First-principles data

## B2 Ga1 Ru2 [No. 139]
r2SCAN results
permittivity at 633 nm (ε1): 16
permittivity at 633 nm (ε2): 8.3

## P1 Sc6 Se2 Te3 [No. 12]
r2SCAN results
nearest neighbours (Sc–P): 2.54 Å
nearest neighbours (Sc–Se): 2.76 Å
nearest neighbours (Sc–Te): 2.93 Å